Simulation summary

* tantalum carbide (space group Fm-3m), Al diffusing by the vacancy mechanism, on the Ta sublattice, in a pair with one Ta vacancy: optB86b-vdW on r2SCAN geometries (remark: not checked against measurements) solute–vacancy binding enthalpy at 0 K (positive when the pair is bound) -0.10 eV
* VN (space group P-6m2), Al migration by the vacancy mechanism, on V's site, paired with a vacancy of V: DFT (r2SCAN) (remark: not checked against measurements; a structure wasn't relaxed in its final electronic state) solute–vacancy binding enthalpy at 0 K (positive when the pair is bound) 0.61 eV
* titanium diboride (space group P6/mmm), Cu diffusing by the vacancy mechanism, on the Ti sublattice, in a pair with one Ti vacancy: PBEsol on r2SCAN geometries (remark: not checked against measurements; may not be converged with the cell's size) solute–vacancy binding enthalpy at 0 K (positive when the pair is bound) -0.12 eV
* tungsten carbide (space group P-6m2), Ru diffusing by the vacancy mechanism, on the W sublattice, in a pair with one W vacancy: PBEsol on r2SCAN geometries (remark: not checked against measurements) solute–vacancy binding enthalpy at 0 K (positive when the pair is bound) 0.37 eV
* nickel monoaluminide (space group Pm-3m), Zn diffusing by the vacancy mechanism, on the Al sublattice, in a pair with one Al vacancy: RPBE on r2SCAN geometries (remark: not checked against measurements) solute–vacancy binding enthalpy at 0 K (positive when the pair is bound) 0.08 eV
* titanium nitride (space group Fm-3m), Na diffusing by the vacancy mechanism, on the Ti sublattice, in a pair with one Ti vacancy: optB86b-vdW on r2SCAN geometries (remark: not checked against measurements) solute–vacancy binding enthalpy at 0 K (positive when the pair is bound) -0.03 eV
* ditantalum nitride (space group P-31m), Al diffusing by the vacancy mechanism, on the Ta sublattice, in a pair with one Ta vacancy: optB86b-vdW on r2SCAN geometries (remark: not checked against measurements) solute–vacancy binding enthalpy at 0 K (positive when the pair is bound) 0.11 eV
* cobalt disilicide (space group Fm-3m), Ag diffusing by the vacancy mechanism, on the Si sublattice, in a pair with one Si vacancy: DFT (r2SCAN) (remark: not checked against measurements; a structure wasn't relaxed in its final electronic state; the host rearranges differently round the pair and the lone vacancy) solute–vacancy binding enthalpy at 0 K (positive when the pair is bound) 0.95 eV
* tungsten disilicide (space group I4/mmm), Ta diffusing by the vacancy mechanism, on the W sublattice, in a pair with one W vacancy: DFT (r2SCAN) (remark: not checked against measurements; may not be converged with the cell's size; a structure wasn't relaxed in its final electronic state) solute–vacancy binding enthalpy at 0 K (positive when the pair is bound) 0.03 eV
* ruthenium aluminide (space group Pm-3m), Li diffusing by the vacancy mechanism, on the Ru sublattice, in a pair with one Ru vacancy: RPBE on r2SCAN geometries (remark: not checked against measurements) solute–vacancy binding enthalpy at 0 K (positive when the pair is bound) 0.23 eV